According to r²SCAN, a neutral lanthanum vacancy defect (VLa) (13-fold site) in ZnLa2Ca in P4mm, no. 99 (32-atom supercell) has a mean outward shift of the defect site's first shell of neighbours of -0.129 Å and a largest shift of a host atom of 2.491 Å.

According to rVV10, Zr3HfSe8 in R-3m, no. 166 (remark: doubtful: the gap is so narrow that the bands may be inverted) has an electron effective mass of 0.39 m_e.

At the N12 level, a (11-20)-oriented Zn3HgSe4 surface in P3m1, no. 156 (slab thickness = 4.1 Å) shows an ionization potential of 5.71 eV.

At the r2SCAN+SOC level, CaIrP in I41md (remark: doubtful: it includes the strain energy of another functional's geometry) shows a formation energy of -1.05 eV/atom.